Calculated properties

formula & space group & system & method & remark & result & measured \\
\hline
Ru4Ir4Ni & I4/mmm & (001) surface, 3.8 Å film & hybrid DFT (HSE06) & - & N(E) within ~0.2 eV of EF 1.213 states/eV per atom & - \\
Zr2IrP & No. 11 & (001) facet, 14.1 Å film & DFT (r2SCAN) & - & vacuum work function 2.29 eV & - \\
BaSrPdAg3Ga4 & I212121 & - & hybrid DFT (HSE06) & - & computed bandgap energy 0.00 eV & - \\
V5MoMn4 & No. 123 & (101) facet, 8.5 Å film & DFT-PBEsol & - & computed bandgap energy 0.00 eV & - \\
MgGeP2 & I-42d & Zr substituting for Mg, 1 in 10 & DFT (LDA) & doubtful: the moment doesn't fit the electron count, so bands are partly filled on this k-mesh & total magnetization of the cell 1.704 Bohr magnetons; maximum atom-resolved spin moment 0.574 Bohr magnetons & - \\
InAl5P4Sb2 & P3m1 & Sn substituting for Al (site 1 of 5), 1 in 15 & DFT (r2SCAN) & - & cell parameter a 4.097 Å; length of lattice vector c 20.12 Å; average distance from the dopant site to its 4 nearest neighbors 2.662 Å; change in average atomic volume 1.502 % & - \\
SnGe3C & Cm & - & BLYP & doubtful: it includes the strain energy of another functional's geometry & heat of formation 0.56 eV per atom & - \\
HMnCl3 & P-1 & neutral Cl vacancy (site 2 of 3), 30-atom cell, from the pure elements & MACE-MPA-0 (machine-learned potential) & not the ground state; doubtful: it includes the strain energy of another functional's geometry & formation energy 2.96 eV & - \\
Sr4Ca2SnGeTe8 & No. 12 & - & hybrid DFT (HSE06) & - & density 4.960 g/cm^3; mean NN distance 3.196 Å; cell parameter a 15.94 Å; b-axis lattice constant 9.183 Å; length of lattice vector c 9.207 Å; conventional unit cell angle β 125.3 ° & - \\
MnIn2SnO6 & R-3 & neutral In vacancy, 30-atom cell, from the pure elements & N12 & not the ground state; doubtful: it includes the strain energy of another functional's geometry & formation energy 2.55 eV & - \\
Li4SiGeS6 & No. 8 & - & DFT (LDA) & - & computed bandgap energy 1.25 eV & - \\
TiAl3 & - & thin film exposing the (111) face, about 11 Å thick, with Co for the outermost Al & PBEsol+DMFT & - & long-time d-shell moment in the paramagnet (maximum over sites) 0.339 Bohr magnetons; largest instantaneous d-shell moment m_inst 1.687 Bohr magnetons; quasiparticle mass enhancement factor m*/mb 1.394 & - \\
Ta4Rh & No. 87 & (110) facet, 10.1 Å film & MACE-MPA-0 (machine-learned potential) & - & surface energy 2.88 J m⁻² & - \\
KBiO2 & No. 15 & (100) facet, 6.4 Å film & DFT (LDA) & - & ionization potential 5.22 eV & - \\
IrCuIn4 & No. 123 & neutral indium-on-copper antisite defect, 24-atom cell & DFT (r2SCAN) & - & mean outward NN displacement Δr around the defect 0.177 Å; maximum host-atom displacement Δr_max 0.178 Å & - \\
SnZnSeTe & - & sheet & DFT-PBEsol & doubtful & ionization potential 6.05 eV & - \\
Ba2AuN & No. 166 & (11-20) facet, 6.0 Å film & HSE12s+SOC & - & computed bandgap energy 0.87 eV & - \\
MgNi4Ga3 & R-3m & (10-10) surface, 5.9 Å film & hybrid DFT (HSE06) & - & vacuum work function 4.03 eV & - \\
Sc6SnGeN & No. 216 & - & DFT (r2SCAN) & - & density 4.530 g/cm^3; mean NN distance 2.395 Å; cell parameter a 8.865 Å; average bond length from Sn to its 12 closest atoms 3.134 Å; average bond length from Ge to its 12 closest atoms 3.134 Å & - \\
Ag2Al2SSe3 & No. 5 & - & hybrid DFT (HSE06) & - & heat of formation -0.80 eV per atom & - \\
Cd7SSe2Te4 & No. 8 & manganese-on-cadmium substitution (site 4 of 7), 1 in 14 & hybrid DFT (HSE06) & doubtful: it includes the strain energy of another functional's geometry & substitutional energy -0.55 eV & - \\
Ag3BiTe4 & No. 31 & - & MS-B86bl & doubtful: it includes the strain energy of another functional's geometry & heat of formation -0.02 eV per atom & - \\
Au4Al & No. 87 & (100) facet, 10.8 Å film & hybrid DFT (HSE06) & - & computed bandgap energy 0.00 eV & bulk Au4Al (cubic): band gap 0 eV (metallic, no gap) \\
SrNb2O6 & No. 162 & - & hybrid DFT (HSE06) & - & density 4.740 g/cm^3; mean NN distance 2.042 Å; cell parameter a 5.292 Å; length of lattice vector c 5.337 Å; average bond length from Nb to its 6 closest atoms 1.976 Å & SrNb2O6 (monoclinic, P21/c): density 5.11 g/cm³ (298 K) \\